Computed values

Compound & Symmetry & Case & Theory & Density of states within about 0.2 eV of the Fermi level [states/eV per atom] \\
\hline
Ta2TiC3 & P-3m1, #164 & (10-10) slab, 10.9 Å thick film & revPBE & 0.300 \\